Computed values

Formula, Symmetry, System, Method, Result
Al1 C1 Ta1 Ti1, R3m, fixed TiTaCSi cell, GGA-PBE, ⟨d_NN⟩ 2.284 angstrom; average distance from the Al site to its 12 nearest neighbors 2.934 angstrom
C2 N5 Nb6 W1, P3m1, "+1.5% biaxial strain parallel to (0001), zero out-of-plane strain", GGA-PBEsol, ⟨d_NN⟩ 2.215 angstrom; shortest Nb–neighbor distance in the first coordination shell 2.208 angstrom; longest Nb–X distance (X = first-shell neighbor) 2.321 angstrom
γ-HMnO2, P21/c, +0.75% shear strain between [100] and [010], r²SCAN, ⟨d_NN⟩ 1.372 angstrom; shortest O–neighbor distance in the first coordination shell 1.015 angstrom; longest O–X distance (X = first-shell neighbor) 1.573 angstrom
titanium orthosilicate (TiSiO4), F-43m, "+1.2% shear, axes [110] and [001]", GGA-PBE, ⟨d_NN⟩ 1.661 angstrom; shortest Si–neighbor distance in the first coordination shell 1.632 angstrom; longest Si–X distance (X = first-shell neighbor) 1.633 angstrom
Nb1 S4 W1, P-6m2, fixed WReS4 cell, PBE+D3(BJ), ⟨d_NN⟩ 2.418 angstrom; average distance from the Nb site to its 6 nearest neighbors 2.433 angstrom
Nb2 O8 Ta1 Ti1, Pm, "+1.6% biaxial strain parallel to (010), zero out-of-plane strain", r²SCAN, ⟨d_NN⟩ 1.977 angstrom; shortest Ta–neighbor distance in the first coordination shell 1.988 angstrom; longest Ta–X distance (X = first-shell neighbor) 2.047 angstrom
Hf2 Nb1 O8 W1, Pm, fixed NbWTi2O8 cell, GGA-PBEsol, ⟨d_NN⟩ 1.971 angstrom; average distance from the Hf site to its 6 nearest neighbors 2.012 angstrom
C4 Nb3 Ta3 Ti2, P3m1, "-1.5% strain along [0001], no Poisson relaxation", r²SCAN, ⟨d_NN⟩ 2.171 angstrom; shortest C–neighbor distance in the first coordination shell 2.150 angstrom; longest C–X distance (X = first-shell neighbor) 2.188 angstrom
Pd1 Pt1 Si2 Ti2, Pmn2_1, "+3% biaxial strain parallel to (100), zero out-of-plane strain", r²SCAN, ⟨d_NN⟩ 2.533 angstrom; shortest Si–neighbor distance in the first coordination shell 2.456 angstrom; longest Si–X distance (X = first-shell neighbor) 2.817 angstrom
Mg2 Pd1, P6_222, fixed Mg2Ni cell, GGA-PBEsol, ⟨d_NN⟩ 2.625 angstrom; average distance from the Pd site to its 10 nearest neighbors 2.636 angstrom
Zn2STe, P3m1, +2.25% shear strain between [1-100] and [11-20], GGA-PBE, ⟨d_NN⟩ 2.455 angstrom; shortest Zn–neighbor distance in the first coordination shell 2.346 angstrom; longest Zn–X distance (X = first-shell neighbor) 2.660 angstrom
Al2 Ni1, Immm, "+2.4% shear, axes [010] and [001]", GGA-PBE, ⟨d_NN⟩ 2.543 angstrom; shortest Ni–neighbor distance in the first coordination shell 2.559 angstrom; longest Ni–X distance (X = first-shell neighbor) 2.730 angstrom